Simulation summary

r2SCAN predicts that a (0 1 0) slab of PtIrO4 (Cmmm, #65) has a γ_surf of 1.24 J/m2.
r2SCAN predicts that Cu8Ni4Fe3AlS16 (P-4, #81) has a modulus of rigidity (G) of 29 GPa and a modulus of elasticity of 79 GPa.
r2SCAN+U predicts that FeTi4Sn3O16 (C2/m, #12) has a formation energy from the elements of -2.51 eV per atom.
r2SCAN+rVV10 gives NaGe3P3 (Pnma, #62) a formation energy from the elements of -0.16 eV per atom.
r2SCAN gives Ni3CoO6 (R3, #146) a modulus of rigidity (G) of 97 GPa and a modulus of elasticity of 257 GPa.
r2SCAN predicts that Fe2Cu2Si (Cmcm, #63) has a formation energy from the elements of -0.10 eV per atom.
r2SCAN predicts that a (1 1 0) slab of MgMo2O6 (P4_2/mnm, #136) has a NH3 adsorption energy (r2SCAN) of -1.10 eV.
HSE06 predicts that PbThO3 (P4/nmm) has a formation energy from the elements of -2.82 eV per atom.
r2SCAN gives a (1 0 1) slab of YIrAl (Pnma, #62) a γ_surf of 1.39 J/m2.
r2SCAN predicts that MoSi2 (Pnma, #62) has a vF (rms) of 4.06 10⁵ m/s, an a-axis plasma frequency of 1.41 eV, an ωp,b of 1.37 eV and an ωp (E ∥ c) of 1.66 eV.
r2SCAN gives a (0 1 1) slab of Sm2ReBC (Pnma, #62) a workfunction of 2.04 eV.
HSE06 predicts that Li2Mg5Ga4Te12 (P1, #1) has a calculated smallest direct band-gap energy Eg,dir of 2.33 eV and a calculated band-gap energy (incl. SOC) of 2.08 eV.
RPBE gives a (0 1 0) slab of Er3Ru2Ge2Si (Cmcm, #63) a DFT-RPBE adsorption energy Ead of molecularly adsorbed N2 of -0.63 eV.
r2SCAN predicts that Li2ZnF4 (R-3, #148) has an average volume per atom of 12.8 Å³/atom.
r2SCAN predicts that Cu2GaS3 (Imm2, #44) has a mass density of 4.46 g/cm³, a decomposition energy ΔEd (compound minus competing phases) of -3 meV per atom, a cohesive energy of 3.83 eV per atom and an electronic density of states at the Fermi level N(EF) of 0.51 per eV per atom.
r2SCAN+rVV10 gives Ca16Bi12Sc15TaS20 (R3m, #160) an average volume per atom of 23.4 Å³/atom.